First-principles data

| Formula | Space group | Case | Method | Result |
|---|---|---|---|---|
| In2BiSe (indium bismuth selenide) | R-3m, rhombohedral | - | r2SCAN+rVV10 | volume 27 Å^3/atom |
| Ni12CuGe3 (nickel copper germanide) | P4/mmm, tetragonal | (112) surface | r2SCAN | surface energy per unit area 2.0 J/m2 |
| CaGaH5 | P21 | (10-1) surface | r2SCAN | electron affinity (semilocal DFT) 2.48 eV; semi-local DFT ionization potential (IP) 6.99 eV |
| BaGeTeO6 | P312, trigonal | - | r2SCAN | volume 15 Å^3/atom |
| YMg2Si2 (yttrium magnesium silicide) | P-3m1, trigonal | (10-11) surface | r2SCAN | surface energy per unit area 0.8 J/m2 |
| NiSb2O4 | P42/mbc, tetragonal | neutral Ni vacancy, Ni-rich chemical potentials | r2SCAN+U | formation energy E_f 4.7 eV |
| Gd2RuGa4Sn2 intermetallic | I4/mmm, tetragonal | - | r2SCAN | net spin moment 0.0 μ_B/atom |
| PbSb2O6-type SrSb2O6 | P-31m | - | G0W0 from r2SCAN | theoretical smallest vertical QP gap minus fundamental QP gap (G₀W₀ without e–h interaction) 0.27 eV |
| HfRhSi (hafnium rhodium silicide) | Pnma, orthorhombic | dilute Co impurity | r2SCAN | heat of solution of cobalt on the rhodium sublattice -0.56 eV; E_sol(Co_Rh) at the solubility limit 0.15 eV; relaxation volume of Co on the Rh site -3.5 Å^3 |
| Hf4CdC3 | P63/mmc | - | r2SCAN | ΔH_f -0.9 eV per atom |
| MnNb2O6 (manganese(II) niobate) | Pbcn, orthorhombic | - | r2SCAN+rVV10 | largest atomic magnetic moment 4.09 μ_B; μ_0M 0.00 T; energetic preference for ferromagnetism over the lowest-lying alternative ordering -3 meV per magnetic atom |
| SrNd2Se4 (strontium neodymium selenide) | I-42d, tetragonal | (301) surface | r2SCAN+rVV10 | surface energy per unit area 0.9 J/m2 |
| Mg2Al2Po5 | P-3m1, trigonal | - | r2SCAN+rVV10 | shear modulus 15 GPa; modulus of elasticity in tension 39 GPa |
| Sb2Se2S(100) surface | Pnma, orthorhombic | slab: large | the study of adsorption in HSE06+D4 (starting from r2SCAN+rVV10's structures) | ΔE_ads(CO) at the HSE06-D4 level -0.20 eV |
| GdMnAl4 intermetallic | Pmma, orthorhombic | - | r2SCAN | lowest antisite pair formation energy 1.44 eV |
| V36Rh17PdC18 (vanadium rhodium palladium carbide) | P-6m2, hexagonal | - | r2SCAN | net spin moment 0.0 μ_B/atom |